Simulation summary

[RPBE] Fe9Ga (P4/m), (100) surface (remark: on (100), next to Fe): DFT-RPBE energy of side-by-side N2 dissociation products = -1.09 eV
[RPBE] ThOs2B2 (111) (Fddd) (remark: on (111), nearest to B and Os): DFT-RPBE energy of side-by-side N2 dissociation products = -0.99 eV
[RPBE] UHfC2 (10-14) (R-3m) (remark: on (10−14), next to C, Hf and U): DFT-RPBE energy of side-by-side N2 dissociation products = -1.67 eV
[RPBE] Er3Ru2Ge2Si (Cmcm), (010) surface (remark: on (010), nearest to Si): DFT-RPBE energy of side-by-side N2 dissociation products = -2.73 eV
[RPBE] Sc2Co3Ga (10-12) (P-3m1) (remark: on (10−12), next to Co, Ga and Sc): DFT-RPBE energy of side-by-side N2 dissociation products = -2.20 eV
[RPBE] YOs2B2 (001) (I4/mmm) (remark: on (001), nearest to B and Os): DFT-RPBE energy of side-by-side N2 dissociation products = 0.91 eV
[RPBE] Ca4NiGe3 (100) (C2/m) (remark: on (100), next to Ca, Ge and Ni): DFT-RPBE energy of side-by-side N2 dissociation products = -0.22 eV
[RPBE] La4Bi3Te (001) (I4/mmm) (remark: on the LaBi side of (001), next to Bi and La): DFT-RPBE energy of side-by-side N2 dissociation products = 0.46 eV